Simulation summary

formula & space group & case & functional & remark & result \\
\hline
RuCoAl intermetallic & Cmcm & (001) in-plane biaxial strain of -1.6% & DFT (PBEsol) & - & calculated band-gap energy 0.00 eV \\
K2LiAs & R3m & - & DFT (r2SCAN) & doubtful: two programs disagree under PBEsol & volume 29.4 A^3/atom \\